DFT results

Calculations on AlTaC$_2$ (#123) with PBEsol yield an elastic constant C13 of 139.7 GPa, an elastic constant C33 of 480.8 GPa, an elastic constant C44 of 164.3 GPa, a Poisson's ratio (Hill average) of 0.231, a longitudinal speed of sound in a polycrystal of 7.403 km/s and a transverse speed of sound in a polycrystal of 4.378 km/s.
With PBEsol, we obtain for Cd$_4$ZnSe$_5$ (#160) an elastic constant C13 of 38.04 GPa, an elastic constant C33 of 90.41 GPa, an elastic constant C44 of 14.58 GPa, a Poisson's ratio (Hill average) of 0.358, a longitudinal speed of sound in a polycrystal of 3.682 km/s and a transverse speed of sound in a polycrystal of 1.733 km/s.
With PBEsol, we obtain for Mg4ZnSe5 (I-4m2) an elastic constant C13 of 44.27 GPa, an elastic constant C33 of 66.04 GPa, an elastic constant C44 of 23.53 GPa, a Poisson's ratio (Hill average) of 0.350, a longitudinal speed of sound in a polycrystal of 4.492 km/s and a transverse speed of sound in a polycrystal of 2.155 km/s.
Calculations on hcp Rh (#194) with PBEsol yield an elastic constant C13 of 200.0 GPa, an elastic constant C33 of 508.5 GPa, an elastic constant C44 of 85.41 GPa, a Poisson's ratio (Hill average) of 0.321, a longitudinal speed of sound in a polycrystal of 6.016 km/s and a transverse speed of sound in a polycrystal of 3.090 km/s. As measured, Rh (Fm-3m) has a transverse speed of sound of 3470 m/s. As measured, Rh (fcc, Fm-3m) has a Poisson's ratio of 0.26 (293 K) and a longitudinal speed of sound of 6194 m/s.
Calculations on PdMoV$_2$ (#123) with HSE06 yield an elastic constant C13 of 148.4 GPa, an elastic constant C33 of 338.8 GPa, an elastic constant C44 of 72.24 GPa, a Poisson's ratio (Hill average) of 0.373, a longitudinal speed of sound in a polycrystal of 5.840 km/s and a transverse speed of sound in a polycrystal of 2.629 km/s.
With PBEsol, we obtain for Al$_5$ScN$_6$ (#156) an elastic constant C13 of 114.5 GPa, an elastic constant C33 of 314.1 GPa, an elastic constant C44 of 65.88 GPa, a Poisson's ratio (Hill average) of 0.299, a longitudinal speed of sound in a polycrystal of 9.610 km/s and a transverse speed of sound in a polycrystal of 5.145 km/s.
Calculations on Ag2CuSn (P4/mmm) with PBEsol yield an elastic constant C13 of 88.53 GPa, an elastic constant C33 of 142.3 GPa, an elastic constant C44 of 31.93 GPa, a Drude plasma energy (mean over directions) of 8.090 eV, a Drude plasma energy (in the basal plane) of 8.095 eV and a Drude plasma energy (along c) of 8.080 eV.
With PBEsol, we obtain for Ga$_4$InN$_5$ (#160) an elastic constant C13 of 87.84 GPa, an elastic constant C33 of 365.0 GPa, an elastic constant C44 of 73.36 GPa, a Poisson's ratio (Hill average) of 0.282, a Vickers hardness (empirical estimate) of 13.32 GPa and a longitudinal speed of sound in a polycrystal of 6.771 km/s.
Calculations on Zn$_2$MgAs$_2$ (#164) with HSE06 yield an elastic constant C13 of 30.10 GPa, an elastic constant C33 of 124.1 GPa, an elastic constant C44 of 24.41 GPa, a Poisson's ratio (Hill average) of 0.280, a longitudinal speed of sound in a polycrystal of 4.644 km/s and a transverse speed of sound in a polycrystal of 2.567 km/s.
Calculations on TiSi3C4 (P3m1) with GAM yield an elastic constant C13 of 67.63 GPa, an elastic constant C33 of 449.6 GPa, an elastic constant C44 of 67.29 GPa, a Poisson's ratio (Hill average) of 0.247, a longitudinal speed of sound in a polycrystal of 10.13 km/s and a transverse speed of sound in a polycrystal of 5.876 km/s.
Calculations on BiZnBaH (#156) with PBEsol yield an elastic constant C13 of 22.55 GPa, an elastic constant C33 of 52.53 GPa, an elastic constant C44 of 32.31 GPa, a Poisson's ratio (Hill average) of 0.214, a longitudinal speed of sound in a polycrystal of 3.339 km/s and a transverse speed of sound in a polycrystal of 2.013 km/s.
With PBEsol, we obtain for BiMg$_2$CaAs (#156) an elastic constant C13 of 24.67 GPa, an elastic constant C33 of 73.70 GPa, an elastic constant C44 of 33.44 GPa, a Poisson's ratio (Hill average) of 0.233, a longitudinal speed of sound in a polycrystal of 4.199 km/s and a transverse speed of sound in a polycrystal of 2.479 km/s.
Calculations on RbBrCl2 (R-3m) with HSE06 yield an elastic constant C13 of 5.19 GPa, an elastic constant C33 of 27.10 GPa, an elastic constant C44 of 4.73 GPa, a Poisson's ratio (Hill average) of 0.341, a longitudinal speed of sound in a polycrystal of 2.251 km/s and a transverse speed of sound in a polycrystal of 1.106 km/s.
With r2SCAN, we obtain for Al$_2$In$_2$PSb$_3$ (#115) an elastic constant C13 of 41.25 GPa, an elastic constant C33 of 82.35 GPa, an elastic constant C44 of 38.21 GPa, a Poisson's ratio (Hill average) of 0.270, a Vickers hardness (empirical estimate) of 4.527 GPa and a longitudinal speed of sound in a polycrystal of 4.484 km/s.
Calculations on CsNa2Sb (R-3m) with PBEsol yield an elastic constant C13 of 2.48 GPa, an elastic constant C33 of 9.44 GPa, an elastic constant C44 of 6.27 GPa, a Poisson's ratio (Hill average) of 0.171, a longitudinal speed of sound in a polycrystal of 2.616 km/s and a transverse speed of sound in a polycrystal of 1.649 km/s.
With PBEsol, we obtain for YInSc$_3$N$_5$ (#160) an elastic constant C13 of 98.47 GPa, an elastic constant C33 of 383.4 GPa, an elastic constant C44 of 114.0 GPa, a Poisson's ratio (Hill average) of 0.231, a longitudinal speed of sound in a polycrystal of 8.064 km/s and a transverse speed of sound in a polycrystal of 4.767 km/s.
With HSE06, we obtain for BaCuSn (P-6m2) an elastic constant C13 of 18.89 GPa, an elastic constant C33 of 64.06 GPa, an elastic constant C44 of 18.09 GPa, a Poisson's ratio (Hill average) of 0.355, a longitudinal speed of sound in a polycrystal of 3.152 km/s and a transverse speed of sound in a polycrystal of 1.494 km/s.
Calculations on PtTi$_2$ (#139) with r2SCAN yield an elastic constant C13 of 135.4 GPa, an elastic constant C33 of 227.8 GPa, an elastic constant C44 of 101.3 GPa, a Poisson's ratio (Hill average) of 0.302, a longitudinal speed of sound in a polycrystal of 5.253 km/s and a transverse speed of sound in a polycrystal of 2.799 km/s.
Calculations on Nb$_2$Ca$_4$O$_9$ (#176) with PBEsol yield an elastic constant C13 of 58.81 GPa, an elastic constant C33 of 128.2 GPa, an elastic constant C44 of 43.67 GPa, a Poisson's ratio (Hill average) of 0.297, a longitudinal speed of sound in a polycrystal of 6.572 km/s and a transverse speed of sound in a polycrystal of 3.533 km/s.
Calculations on AgScSi (#187) with PBEsol yield an elastic constant C13 of 70.36 GPa, an elastic constant C33 of 135.2 GPa, an elastic constant C44 of 67.58 GPa, a Drude plasma energy (mean over directions) of 4.569 eV, a Drude plasma energy (in the basal plane) of 3.947 eV and a Drude plasma energy (along c) of 5.608 eV.
Calculations on BiZn$_2$SbO$_6$ (#148) with PBEsol yield an elastic constant C13 of 96.57 GPa, an elastic constant C33 of 166.5 GPa, an elastic constant C44 of 53.81 GPa, a Poisson's ratio (Hill average) of 0.330, a longitudinal speed of sound in a polycrystal of 5.489 km/s and a transverse speed of sound in a polycrystal of 2.763 km/s.
With PBEsol, we obtain for Zr$_3$Sc (#187) an elastic constant C13 of 57.33 GPa, an elastic constant C33 of 155.6 GPa, an elastic constant C44 of 34.23 GPa, a Drude plasma energy (mean over directions) of 3.063 eV, a Drude plasma energy (in the basal plane) of 3.330 eV and a Drude plasma energy (along c) of 2.441 eV.
With PBEsol, we obtain for Al$_2$Mg$_3$O$_6$ (#160) an elastic constant C13 of 94.84 GPa, an elastic constant C33 of 278.5 GPa, an elastic constant C44 of 51.39 GPa, a Poisson's ratio (Hill average) of 0.346, a longitudinal speed of sound in a polycrystal of 8.496 km/s and a transverse speed of sound in a polycrystal of 4.119 km/s.
With PBEsol, we obtain for SrBaSe2O8 (R-3, rhombohedral) an elastic constant C13 of 33.40 GPa, an elastic constant C33 of 49.77 GPa, an elastic constant C44 of 30.73 GPa, a Poisson's ratio (Hill average) of 0.315, a longitudinal speed of sound in a polycrystal of 3.889 km/s and a transverse speed of sound in a polycrystal of 2.022 km/s.